{"formula": "calcium iridium palladium arsenide (Ca2Ir3PdAs4)", "sg": "P-4m2, no. 115", "xc": "r²SCAN", "formation energy [eV/atom]": -0.69}
{"formula": "Ca4PtAgAu2 intermetallic", "sg": "R-3m, no. 166", "xc": "r²SCAN", "formation energy [eV/atom]": -0.72}
{"formula": "bismuth cobalt selenide (BiCoSe2)", "sg": "R-3m, no. 166", "xc": "r²SCAN", "formation energy [eV/atom]": -0.28}
{"formula": "lanthanum iron carbide (La2FeC)", "sg": "Immm, no. 71", "xc": "r²SCAN+rVV10", "formation energy [eV/atom]": -0.14}
{"formula": "silver cobalt palladium oxide (Ag3CoPd3O8)", "sg": "C2/m, no. 12", "xc": "r²SCAN+U", "formation energy [eV/atom]": -0.52}
{"formula": "sodium lithium lead chloride (NaLiPb2Cl6)", "sg": "R3, no. 146", "xc": "r²SCAN+rVV10", "formation energy [eV/atom]": -1.69}
{"formula": "cerium ruthenium germanide (CeRu2Ge2)", "sg": "I4/mmm, no. 139", "xc": "r²SCAN", "formation energy [eV/atom]": -0.72}
{"formula": "sodium thallium plutonium iodide (Na2TlPuI6)", "sg": "R3, no. 146", "xc": "r²SCAN+U", "formation energy [eV/atom]": -1.33}
{"formula": "Nb2MoCr intermetallic", "sg": "P4/mmm, no. 123", "xc": "r²SCAN", "formation energy [eV/atom]": 0.04}
{"formula": "Rh12Ir3Cu intermetallic", "sg": "P4/mmm, no. 123", "xc": "r²SCAN", "formation energy [eV/atom]": 0.01}
{"formula": "lithium promethium terbium selenide (Li3PmTb2Se6)", "sg": "C2/m, no. 12", "xc": "r²SCAN", "formation energy [eV/atom]": -1.95}
{"formula": "Sr2YMoO6", "sg": "P21/c", "xc": "r²SCAN+U", "formation energy [eV/atom]": -3.08}
{"formula": "magnesium tin antimonide (MgSnSb)", "sg": "P21/m, no. 11", "xc": "r²SCAN+rVV10", "formation energy [eV/atom]": -0.18}
{"formula": "LiBr·2H2O", "sg": "P21/c, no. 14", "xc": "r²SCAN+rVV10", "formation energy [eV/atom]": -1.27, "lab value": "LiBr(H2O)2 (phase not stated): formation enthalpy -229.94 kcal/mol (298 K)"}
{"formula": "yttrium selenide (Y2Se3)", "sg": "P21/m, no. 11", "xc": "r²SCAN+rVV10", "formation energy [eV/atom]": -2.13}
{"formula": "Rb4SrCl6", "sg": "R-3c", "xc": "r²SCAN+rVV10", "formation energy [eV/atom]": -2.45}